Computed values

According to HSE, the tin selenide Sn4Se5 [I4/m] has a calculated band gap of 0.00 eV.

According to r²SCAN, a (110)-oriented surface of WRu2Zn intermetallic [P4/mmm] (8.6 Å slab) has an average distance from each atom to its closest neighbor of 2.561 Å, a film thickness measured between the outermost atomic centers of 7.021 Å and a min. internuclear distance of 2.492 Å.

According to rMS-RPBEl, Hf3C2N [P-3m1] has a density of states within about 0.4 eV of the Fermi energy of 0.150 states/eV per atom.

At the HSE level, the (110) surface of BaPdIn [P213] (10.1 Å film) (remark: doubtful: it includes the strain energy of another functional's geometry) shows a surface energy of 0.57 J/m2.